Simulation summary

silver vanadium phosphorus oxide (C2/m) by DFT (r2SCAN) → occupation n_4d per Ag atom 9.9, occupied Ag 4d band center relative to the valence band maximum -1.41 eV, occupation n_3d per V atom 2.9, occupied V 3d band center relative to the valence band maximum -4.05 eV, occupation n_3p per P atom 1.0, occupied P 3p band center relative to the valence band maximum -6.01 eV
Sc₅TiIn₂ (Amm2) by DFT (r2SCAN) → occupation n_5p per In atom 2.9, In 5p-band center vs. EF (occupied states) -2.03 eV
C₇H₈ClNO₆ (P1̄) by r2SCAN+rVV10 → occupation n_2p per N atom 3.9, occupied N 2p band center relative to the valence band maximum -7.40 eV, occupation n_3p per Cl atom 1.4, occupied Cl 3p band center relative to the valence band maximum -7.60 eV
MnZr(BO₃)₂ (R3̄) by r2SCAN+U → occupation n_2p per O atom 5.0, occupied O 2p band center relative to the valence band maximum -3.94 eV
Sr₃Mn₂O₅Cl₂ (I4/mmm) by r2SCAN+U → occupation n_3d per Mn atom 5.0, Mn 3d-band center vs. EF (occupied states) -4.39 eV, occupation n_2p per O atom 5.2, O 2p-band center vs. EF (occupied states) -3.79 eV, occupation n_3p per Cl atom 5.7, Cl 3p-band center vs. EF (occupied states) -4.68 eV
GdIn (P4/mmm) by DFT (r2SCAN) → occupation n_5p per In atom 2.1, In 5p-band center vs. EF (occupied states) -1.93 eV
Zr₃NiRh₂Al₃ (P6̄2m) by DFT (r2SCAN) → occupation n_3p per Al atom 2.3, Al 3p-band center vs. EF (occupied states) -2.94 eV
Ba₂Au₃In₄Sn (P4̄m2) by DFT (r2SCAN) → occupation n_5p per In atom 2.4, In 5p-band center vs. EF (occupied states) -2.71 eV, occupation n_5s per Sn atom 1.4, Sn 5s-band center vs. EF (occupied states) -7.37 eV, occupation n_5p per Sn atom 2.8, Sn 5p-band center vs. EF (occupied states) -3.07 eV
K5AmO6 (C2/m) by DFT (r2SCAN) → occupation n_3p per K atom 5.9, occupied K 3p band center relative to the valence band maximum -13.00 eV, occupation n_6d per Am atom 1.6, occupied Am 6d band center relative to the valence band maximum -3.27 eV, occupation n_5f per Am atom 5.7, occupied Am 5f band center relative to the valence band maximum -2.31 eV
AgIn₄Ga (I4/mcm) by DFT (r2SCAN) → occupation n_4d per Ag atom 9.8, Ag 4d-band center vs. EF (occupied states) -5.30 eV, occupation n_5s per In atom 1.3, In 5s-band center vs. EF (occupied states) -4.85 eV, occupation n_5p per In atom 1.8, In 5p-band center vs. EF (occupied states) -3.60 eV
RbK₂TiBr₆ (P1) by r2SCAN+U+rVV10 → occupation n_4p per Br atom 5.6, occupied Br 4p band center relative to the valence band maximum -2.13 eV
BaPd4Ge4 (I4/m) by DFT (r2SCAN) → occupation n_4p per Ge atom 2.8, Ge 4p-band center vs. EF (occupied states) -3.40 eV
La₄CoInTe (Cmcm) by DFT (r2SCAN) → occupation n_5p per Te atom 4.5, Te 5p-band center vs. EF (occupied states) -3.83 eV
Lu₃NiGa₅ (P6̄2m) by DFT (r2SCAN) → occupation n_4s per Ga atom 1.0, Ga 4s-band center vs. EF (occupied states) -7.10 eV, occupation n_4p per Ga atom 2.3, Ga 4p-band center vs. EF (occupied states) -3.27 eV
Cs₂NpO₂Br₄ (C2/m) by r2SCAN+U → occupation n_2p per O atom 4.2, occupied O 2p band center relative to the valence band maximum -3.24 eV, occupation n_4p per Br atom 5.5, occupied Br 4p band center relative to the valence band maximum -0.99 eV
Au₂Zn₄Ga (C2/m) by DFT (r2SCAN) → occupation n_5d per Au atom 9.7, Au 5d-band center vs. EF (occupied states) -5.32 eV, occupation n_3d per Zn atom 10, Zn 3d-band center vs. EF (occupied states) -7.68 eV, occupation n_4s per Ga atom 1.6, Ga 4s-band center vs. EF (occupied states) -6.68 eV